Computed values

Formula & Symmetry & Case & Method & Remark & Result \\
\hline
W3GeSi5 & Fmm2 & arsenic replacing silicon (next to 3 Ge, 2 Si and 5 W), 1-in-15 replacement & PBE & - & density of states within about 0.4 eV of the Fermi level 0.193 states/eV per atom \\
GeCSi6 & R3 & arsenic replacing germanium, 1-in-4 replacement & GFN1-xTB (tight binding) & - & density of states within about 0.4 eV of the Fermi level 0.301 states/eV per atom \\
Al4Cu & Immm & neutral vacant copper site, 35 atoms/cell & PBE+D3(BJ) & - & density of states within about 0.4 eV of the Fermi level 0.409 states/eV per atom \\
WTaS2Se2 & P-6m2 & neutral S-on-W antisite, 24-atom cell & PBE+D3(BJ) & - & density of states within about 0.4 eV of the Fermi level 0.472 states/eV per atom \\
Al3Cu4Ru3 & Pm & palladium replacing copper (next to 2 Al, 5 Cu and 5 Ru), 12.5% Pd doping & r²SCAN & - & density of states within about 0.4 eV of the Fermi level 0.557 states/eV per atom \\
Cu3Se2 & Cm & - & r²SCAN & doubtful & density of states within about 0.4 eV of the Fermi level 0.556 states/eV per atom \\
ordered Sn0.5Ge0.5 & Fmmm & zinc replacing germanium, biaxial ε∥ = +3% on (001), 10% Zn & rev-vdW-DF2 & - & density of states within about 0.4 eV of the Fermi level 0.445 states/eV per atom \\
α-SnO & P4/nmm & Sb substituting for Sn, 6.25% Sb & PBE+D3(BJ) & - & density of states within about 0.4 eV of the Fermi level 0.063 states/eV per atom \\
cuprostibite (dicopper antimonide) & - & -1.5% biaxial strain in the (001) plane & r2SCAN+rVV10 & - & density of states within about 0.4 eV of the Fermi level 0.284 states/eV per atom \\
V6BiSb3 & R3m & - & LDA & - & density of states within about 0.4 eV of the Fermi level 0.863 states/eV per atom \\
Ti3WC4 & R-3m & hafnium replacing titanium (site 2 of 2), 1-in-12 replacement & r²SCAN & - & density of states within about 0.4 eV of the Fermi level 0.255 states/eV per atom \\
Pd2Te2SeS & Pm & - & r2SCAN+rVV10 & - & density of states within about 0.4 eV of the Fermi level 0.392 states/eV per atom \\
W3TaS8 & Pmm2 & neutral vacant sulfur site (site 4 of 4), 24 atoms/cell & GFN1-xTB (tight binding) & - & density of states within about 0.4 eV of the Fermi level 0.125 states/eV per atom \\
MoSi4C5 & P3m1 & neutral vacant carbon site (site 4 of 5), 40 atoms/cell & r²SCAN & doubtful: the average over energy may be far from the value at the Fermi level itself, and can even change the other way & density of states within about 0.4 eV of the Fermi level 0.239 states/eV per atom \\
MoSnS2Se2 & P3m1 & antimony replacing tin, 1-in-4 replacement & PBE+D3(BJ) & - & density of states within about 0.4 eV of the Fermi level 0.229 states/eV per atom \\
MnCo & Pm-3m & Cu substituting for Co, 1 in 16 & PBEsol & - & density of states within about 0.4 eV of the Fermi level 0.941 states/eV per atom; spin polarisation near the Fermi level 61.36 %; net spin moment of the cell 63.07 μB; largest spin moment on one atom 2.754 μB \\
WVC2 & Pmm2 & B substituting for C (next to 4 V and 2 W), 25% B & AM05 & - & density of states within about 0.4 eV of the Fermi level 0.784 states/eV per atom; net spin moment of the cell 0.000 μB; largest spin moment on one atom 0.000 μB \\
Li (lithium metal) & R-3m & +2% biaxial strain in the (111) plane & PBEsol & - & density of states within about 0.4 eV of the Fermi level 0.471 states/eV per atom \\
TiRu3O8 & R-3 & neutral H interstitial, 24-atom cell & LDA & - & density of states within about 0.4 eV of the Fermi level 0.612 states/eV per atom \\
CaCu5-type lanthanum pentanickel & - & barium replacing lanthanum, 25% Ba doping & BLYP & - & density of states within about 0.4 eV of the Fermi level 1.127 states/eV per atom; spin polarisation near the Fermi level -39.31 %; net spin moment of the cell 6.343 μB; largest spin moment on one atom 0.371 μB \\
PtHfSe2Te2 & - & atomically thin sheet & r²SCAN & - & density of states within about 0.4 eV of the Fermi level 0.172 states/eV per atom \\
β-AuTi3 & - & silver replacing gold, 25% Ag doping & r2SCAN+rVV10 & - & density of states within about 0.4 eV of the Fermi level 1.032 states/eV per atom \\
NaAlTe2 & Amm2 & As substituting for Te (4-fold site), 1 in 18 & PBE+D3(BJ) & - & density of states within about 0.4 eV of the Fermi level 0.342 states/eV per atom \\
NbMo3S8 & Pmm2 & P substituting for S (site 3 of 4), 3.12% P & r²SCAN & doubtful & density of states within about 0.4 eV of the Fermi level 0.275 states/eV per atom \\
Pt3Te2Se4 & C2/m & - & PBE+D3(BJ) & - & density of states within about 0.4 eV of the Fermi level 0.322 states/eV per atom \\
WMo3N4 & P-3m1 & O substituting for N (next to 6 Mo), 6.25% O & LDA & - & density of states within about 0.4 eV of the Fermi level 0.430 states/eV per atom \\
Zr7HfC3N5 & Cm & - & r2SCAN+rVV10 & - & density of states within about 0.4 eV of the Fermi level 0.256 states/eV per atom \\
CuPt-ordered GaAs0.5Sb0.5 & - & - & r²SCAN & - & density of states within about 0.4 eV of the Fermi level 0.026 states/eV per atom \\
VS2 (vanadium disulfide) & P-3m1 & antimony replacing sulfur, 25% Sb doping & PBE+D3(BJ) & - & density of states within about 0.4 eV of the Fermi level 0.677 states/eV per atom; spin polarisation near the Fermi level 10.88 %; net spin moment of the cell 0.835 μB; largest spin moment on one atom 0.421 μB \\
FeIn2S4 & I41/amd & - & PBEsol & - & density of states within about 0.4 eV of the Fermi level 0.378 states/eV per atom; spin polarisation near the Fermi level -90.83 %; largest spin moment on one atom 3.054 μB \\
WTiN & P3m1 & manganese replacing tungsten, 1-in-9 replacement & PBE & - & density of states within about 0.4 eV of the Fermi level 0.469 states/eV per atom; spin polarisation near the Fermi level 2.75 %; net spin moment of the cell 1.69 μB; largest spin moment on one atom 1.970 μB \\
WMoSi4 & Cmmm & neutral Si vacancy (next to 2 Mo, 5 Si and 3 W), 36-atom cell & PBEsol & - & density of states within about 0.4 eV of the Fermi level 0.327 states/eV per atom \\